PtAuAg2 in Pmm2, neutral Ag vacancy (next to 6 Ag, 2 Au and 4 Pt), 32-atom cell, from the pure elements; DFT-LDA (remark: doubtful: it includes the strain energy of another functional's geometry); defect formation enthalpy ΔHf 1.8 eV
V2Ru3 in I4/mmm, neutral Ru vacancy (4-fold site), 25-atom cell, V-rich; HSE (remark: doubtful: it includes the strain energy of another functional's geometry); defect formation enthalpy ΔHf 1.4 eV
AgPd3Ca2Sb4 in P-4m2, neutral point defect v_Sb (site 1 of 3), 30-atom supercell, referenced to the pure elements; r²SCAN+SOC (remark: doubtful: it includes the strain energy of another functional's geometry); defect formation enthalpy ΔHf 0.9 eV
Pd6PtCr in P4/mmm, neutral point defect v_Pd (site 2 of 2), 32-atom supercell, referenced to the pure elements; r²SCAN+rVV10 (remark: doubtful: it includes the strain energy of another functional's geometry); defect formation enthalpy ΔHf 1.5 eV
Au5Sb3 in Pmm2, neutral point defect Au_Sb (site 3 of 3), 32-atom cell, Au-rich growth conditions; PET-MAD-S 1.6 (machine-learned potential); defect formation enthalpy ΔHf 0.4 eV
AlTaMg2B8 in P6/mmm, neutral point defect Al_Ta, 48-atom supercell, referenced to the pure elements; GGA-PBEsol; defect formation enthalpy ΔHf 2.3 eV
Sn2Al4Ca3 in P31m, neutral point defect v_Al (9-fold site), 54-atom supercell, referenced to the pure elements; MACE-MPA-0 (machine-learned potential); defect formation enthalpy ΔHf 0.4 eV
Sn3ZrS7Se in P1, neutral point defect v_S (site 1 of 7), 24-atom supercell, referenced to the pure elements; MACE-MPA-0+D3(BJ) (machine-learned potential); defect formation enthalpy ΔHf 1.7 eV
Fe9Pt2Ni in P4/mmm, neutral Ni vacancy, 48-atom cell, from the pure elements; r²SCAN (remark: doubtful: it includes the strain energy of another functional's geometry); defect formation enthalpy ΔHf 1.8 eV
TaC in P63/mmc, neutral C interstitial, 36-atom cell, Ta-rich; GGA-PBEsol; defect formation enthalpy ΔHf 2.9 eV
Hg2Sb2O7 in Fd-3m, neutral point defect v_Sb, 44-atom supercell, referenced to the pure elements; r²SCAN (remark: doubtful: a missing or small moment may come from starting with too little spin, or none); defect formation enthalpy ΔHf 13.5 eV
Cd5S2Se3 in Cm, neutral Se vacancy (site 1 of 3), 30-atom cell, from the pure elements; GGA-PBEsol; defect formation enthalpy ΔHf 2.6 eV